Compound & Symmetry & System & Functional & Result \\
\hline
Fe2Ir & C2/m & (001) surface, 17.5 Å film & DFT (r2SCAN) & surface energy γ 2.61 J m⁻² \\
CsTl₄I₅ & Immm & (010) surface, 10.6 Å thick film & DFT (r2SCAN) & electron affinity (EA) 2.37 eV \\